Calculated properties

Ge–H bond cleavage in GeF3-H by HF in aqueous solution, associative pathway, 3 additional explicit waters, etchant concentration 1 mol/L by PBE0-D3(BJ)/SMD//B3LYP-D4 (remark: this method missed its lab check; ωB97M-V's barriers for Ge and SiGe are far above those from measured etch rates) → Gibbs free energy barrier at 25 °C (largest rise from the reactants or any preceding minimum) 86.0 kJ mol⁻¹, lg(k/s⁻¹) per bond from Eyring theory at 25 °C and c(etchant) = 1 mol/L -2.3
the aqueous cleavage of the Si-O bond of SiH2(SiH3)-OH (a cluster model of silicon) by HF2⁻, 3 further explicit waters, etchant at 1 mol/L, associative path by LC-ωPBE-D3(BJ)/SMD//B3LYP-D4 (remark: this method missed its lab check) → Gibbs free energy barrier at 25 °C (largest rise from the reactants or any preceding minimum) 61.0 kJ mol⁻¹, lg(k/s⁻¹) per bond from Eyring theory at 25 °C and c(etchant) = 1 mol/L 2.1
the aqueous cleavage of the Ge-Si bond of GeH(SiH3)F-SiH3 (a cluster model of SiGe) by HF2⁻, 3 further explicit waters, etchant at 1 mol/L, an alternative to the lowest path found, associative path by ωB97M-V/C-PCM//B3LYP-D4 (remark: this method missed its lab check; ωB97M-V's barriers for Ge and SiGe are far above those from measured etch rates) → Gibbs free energy barrier at 25 °C (largest rise from the reactants or any preceding minimum) 145.9 kJ mol⁻¹
Si–Si bond scission by OH⁻ in water for the silicon model cluster SiH2(OH)–Si(OH)3, associative pathway, 3 additional explicit waters, etchant concentration 1 mol/L by ωB97M-V/C-PCM//B3LYP-D4 (remark: this method missed its lab check) → Gibbs free energy barrier at 25 °C (largest rise from the reactants or any preceding minimum) 46.3 kJ mol⁻¹, lg(k/s⁻¹) per bond from Eyring theory at 25 °C and c(etchant) = 1 mol/L 4.7
the aqueous cleavage of the Al-O bond of [Al(OH)3-OSi(OH)3]⁻ (a cluster model of a silicate of Al) by H2O2 (keeping its O-O bond), 3 further explicit waters, etchant at 1 mol/L, a path on which the metal first binds the new group by LC-ωPBE-D3(BJ)/SMD//B3LYP-D4 (remark: this method missed its lab check; the metal has fewer neighbors than in many solids, so may react far more easily than its film; the metal may hold too few waters; ωB97M-V's barriers on metals are below measured ones; forms with a further bridge, which can be much lower, were left out) → Gibbs free energy barrier at 25 °C (largest rise from the reactants or any preceding minimum) 72.2 kJ mol⁻¹, lg(k/s⁻¹) per bond from Eyring theory at 25 °C and c(etchant) = 1 mol/L 0.2
aq. H2O2 oxidation of In(OH)2(H2O)-SbH2 (In-Sb bond, InSb cluster model), with 3 more explicit water molecules and 1 mol dm⁻³ etchant, oxidation in more than one step, not the most favourable route found by LC-ωPBE-D3(BJ)/SMD//B3LYP-D4 (remark: this method missed its lab check; the metal has fewer neighbors than in many solids, so may react far more easily than its film; the metal may hold too few waters; ωB97M-V's barriers on metals are below measured ones) → Gibbs free energy barrier at 25 °C (largest rise from the reactants or any preceding minimum) 139.5 kJ mol⁻¹
water attack on Si(GeH3)2F–H (molecular model of SiGe) with Si–H bond scission in the aqueous phase, associative mechanism, in pure water, 3 extra water molecules treated explicitly by PBE0-D3(BJ)/SMD//B3LYP-D4 (remark: this method missed its lab check) → Gibbs free energy barrier at 25 °C (largest rise from the reactants or any preceding minimum) 68.0 kJ mol⁻¹, log10 of the per-bond transition state theory rate in s⁻¹ at 25 °C in pure H2O 0.9
wet-etch step in which aqueous Cl⁻ breaks the Ti-O bond of the TiO2 cluster model Ti(OH)3-OTi(OH)3, extra explicit H2O: 3, etchant: 1 mol/L, path: alternative to lowest found, mechanism: metal binds incoming group first by PBE0-D3(BJ)/SMD//B3LYP-D4 (remark: this method missed its lab check; the metal has fewer neighbors than in many solids, so may react far more easily than its film; the metal may hold too few waters; ωB97M-V's barriers on metals are below measured ones; forms with a further bridge, which can be much lower, were left out) → Gibbs free energy barrier at 25 °C (largest rise from the reactants or any preceding minimum) 68.2 kJ mol⁻¹
wet-etch step in which aqueous F⁻ breaks the Si-N bond of the SiCN cluster model Si(OH)3-NHCH3, 3 additional explicit water molecules, 1 M etchant, associative pathway, not the lowest path found by r2SCAN-D4/SMD//B3LYP-D4 (remark: this method missed its lab check; ωB97M-V's Si-N barriers are far below those from measured etch rates) → Gibbs free energy barrier at 25 °C (largest rise from the reactants or any preceding minimum) 42.2 kJ mol⁻¹
the aqueous cleavage of the In-N bond of In(OH)2(H2O)-NHIn(OH)2(H2O) (a cluster model of InN) by water, 3 further explicit waters, in pure water, hydrolysis by ωB97M-V/C-PCM//B3LYP-D4 (remark: this method missed its lab check; the metal has fewer neighbors than in many solids, so may react far more easily than its film; the metal may hold too few waters; ωB97M-V's barriers on metals are below measured ones; forms with a further bridge, which can be much lower, were left out) → Gibbs free energy barrier at 25 °C (largest rise from the reactants or any preceding minimum) 64.7 kJ mol⁻¹, log10 of the per-bond transition state theory rate in s⁻¹ at 25 °C in pure H2O 1.5
H3PO4-induced Si–O bond scission in Si(CH3)(OH)2–OH (low-k OSG cluster model) in water, 3 additional explicit water molecules, 1 M etchant, associative pathway, not the lowest path found by LC-ωPBE-D3(BJ)/SMD//B3LYP-D4 (remark: this method missed its lab check) → Gibbs free energy barrier at 25 °C (largest rise from the reactants or any preceding minimum) 80.1 kJ mol⁻¹
HF-induced Si–Si bond breaking in water at a Si(OH)2-Si edge position of the H-passivated Si10 cage mimicking Si(100), associative pathway, 3 additional explicit waters, etchant concentration 1 mol/L by PBE0-D3(BJ)/SMD//B3LYP-D4 (remark: this method missed its lab check; the vibrations don't confirm a saddle) → Gibbs free energy barrier at 25 °C (largest rise from the reactants or any preceding minimum) 61.3 kJ mol⁻¹, lg(k/s⁻¹) per bond from Eyring theory at 25 °C and c(etchant) = 1 mol/L 2.1
the aqueous cleavage of the Si-N bond of Si(OH)3-NHSi(CH3)3 (a cluster model of SiCN) by F⁻, 3 further explicit waters, etchant at 1 mol/L, an alternative to the lowest path found, associative path by LC-ωPBE-D3(BJ)/SMD//B3LYP-D4 (remark: this method missed its lab check; ωB97M-V's Si-N barriers are far below those from measured etch rates) → Gibbs free energy barrier at 25 °C (largest rise from the reactants or any preceding minimum) 84.4 kJ mol⁻¹
In–N bond cleavage in In(OH)2(H2O)-NHIn(OH)2(H2O) (a cluster model of InN) by HF in aqueous solution, plus 3 explicit H2O, etchant conc. 1 M, route beginning with attachment of the incoming group to the metal by PBE0-D3(BJ)/SMD//B3LYP-D4 (remark: this method missed its lab check; the metal has fewer neighbors than in many solids, so may react far more easily than its film; the metal may hold too few waters; ωB97M-V's barriers on metals are below measured ones; forms with a further bridge, which can be much lower, were left out) → Gibbs free energy barrier at 25 °C (largest rise from the reactants or any preceding minimum) 72.7 kJ mol⁻¹, lg(k/s⁻¹) per bond from Eyring theory at 25 °C and c(etchant) = 1 mol/L 0.0
wet-etch step in which aqueous F⁻ breaks the Ge-Si bond of the SiGe cluster model Ge(SiH3)(OH)2-SiH3, 6 additional explicit water molecules, 1 M etchant, associative pathway, not the lowest path found by ωB97M-V/SMD//B3LYP-D4 (remark: this method missed its lab check; rough, as a constrained structure stands in for a saddle; ωB97M-V's barriers for Ge and SiGe are far above those from measured etch rates) → Gibbs free energy barrier at 25 °C (largest rise from the reactants or any preceding minimum) 121.7 kJ mol⁻¹
SiH2(SiH3)-Br + H2O (aqueous Si-Br cleavage assisted by HF, cluster model of halogen-etched Si), associative pathway, 3 additional explicit waters, etchant concentration 1 mol/L by ωB97M-V/C-PCM//B3LYP-D4 (remark: this method missed its lab check; rough, as its top isn't a saddle) → ΔG‡ at 25 °C (maximum rise in G from the reactants or any prior on- or off-path minimum) 41.7 kJ mol⁻¹, lg(k/s⁻¹) per bond from Eyring theory at 25 °C and c(etchant) = 1 mol/L 5.5
aqueous-phase scission of the Si-O linkage by HF2⁻ in the Si(CH3)(OH)2-OSiH3 cluster representing an organosilicate low-κ dielectric, associative pathway, 3 additional explicit waters, etchant concentration 1 mol/L by DLPNO-CCSD(T)/CBS//B3LYP-D4 plus ωB97M-V/SMD solvation (remark: this method missed its lab check) → Gibbs free energy barrier at 25 °C (largest rise from the reactants or any preceding minimum) 67.1 kJ mol⁻¹, lg(k/s⁻¹) per bond from Eyring theory at 25 °C and c(etchant) = 1 mol/L 1.0
Si–O bond cleavage in Si(OH)3-OGa(OH)2(H2O) (gallium silicate cluster model) by H3PO4 in aqueous solution, 3 additional explicit water molecules, 1 M etchant, associative pathway, not the lowest path found by LC-ωPBE-D3(BJ)/SMD//B3LYP-D4 (remark: this method missed its lab check; the metal has fewer neighbors than in many solids, so may react far more easily than its film; the metal may hold too few waters; forms with a further bridge, which can be much lower, were left out) → Gibbs free energy barrier at 25 °C (largest rise from the reactants or any preceding minimum) 57.8 kJ mol⁻¹
the aqueous cleavage of the Ge-H bond of GeH3-H by HF, 3 further explicit waters, etchant at 1 mol/L, direct path with no adduct by r2SCAN-D4/SMD//B3LYP-D4 (remark: this method missed its lab check; ωB97M-V's barriers for Ge and SiGe are far above those from measured etch rates) → Gibbs free energy barrier at 25 °C (largest rise from the reactants or any preceding minimum) 125.4 kJ mol⁻¹, lg(k/s⁻¹) per bond from Eyring theory at 25 °C and c(etchant) = 1 mol/L -9.2
Si–Si bond rupture in aqueous medium with F⁻ as the etching species (silicon represented by the cluster SiH2(OH)–SiH3), associative pathway, 3 additional explicit waters, etchant concentration 1 mol/L by PBE0-D3(BJ)/SMD//B3LYP-D4 (remark: this method missed its lab check) → Gibbs free energy barrier at 25 °C (largest rise from the reactants or any preceding minimum) 52.6 kJ mol⁻¹, lg(k/s⁻¹) per bond from Eyring theory at 25 °C and c(etchant) = 1 mol/L 3.6
aqueous-phase Y–O bond breaking by the OH⁻ anion in yttrium silicate modeled by the Y(OH)2(H2O)-OSi(OH)3 cluster, reactants plus 3 explicit H2O, etchant conc. 1 M, hydrolysis route by ωB97M-V/SMD//B3LYP-D4 (remark: this method missed its lab check; the metal has fewer neighbors than in many solids, so may react far more easily than its film; the metal may hold too few waters; ωB97M-V's barriers on metals are below measured ones; forms with a further bridge, which can be much lower, were left out) → Gibbs free energy barrier at 25 °C (largest rise from the reactants or any preceding minimum) 37.2 kJ mol⁻¹, lg(k/s⁻¹) per bond from Eyring theory at 25 °C and c(etchant) = 1 mol/L 6.3
Si–N bond cleavage in SiH2(NH2)–NHSiH3 (cluster model of H-rich nitride or polysilazane) by HF with H3O⁺ in aqueous solution, 1 M pre-complexed etchant, +3 explicit H2O, associative route, alternative to the lowest route found by PBE0-D3(BJ)/SMD//B3LYP-D4 (remark: this method missed its lab check; rough, as a constrained structure stands in for a saddle; ωB97M-V's Si-N barriers are far below those from measured etch rates) → Gibbs free energy barrier at 25 °C (largest rise from the reactants or any preceding minimum) 25.5 kJ mol⁻¹
aqueous cleavage of the Si-Cl bond of Si(OSiH3)2(OH)-Cl (a cluster model of SiO2 with leftover Cl) by F⁻, associative pathway, 3 additional explicit waters, etchant concentration 1 mol/L by PBE0-D3(BJ)/SMD//B3LYP-D4 (remark: this method missed its lab check) → Gibbs free energy barrier at 25 °C (largest rise from the reactants or any preceding minimum) 33.8 kJ mol⁻¹, lg(k/s⁻¹) per bond from Eyring theory at 25 °C and c(etchant) = 1 mol/L 6.9
Si–N bond cleavage in Si(NH2)3-NHCH3 (a cluster model of SiCN) by HF in aqueous solution, associative pathway, 3 additional explicit waters, etchant concentration 1 mol/L by DLPNO-CCSD(T)/CBS//B3LYP-D4 plus ωB97M-V/SMD solvation (remark: this method missed its lab check; ωB97M-V's Si-N barriers are far below those from measured etch rates) → Gibbs free energy barrier at 25 °C (largest rise from the reactants or any preceding minimum) 26.7 kJ mol⁻¹, lg(k/s⁻¹) per bond from Eyring theory at 25 °C and c(etchant) = 1 mol/L 8.1